Computed values

Sc5InN6(010) surface (space group C2/m), 14.5 Å thick layer / DFT (PBE) / ionization potential: 3.60 eV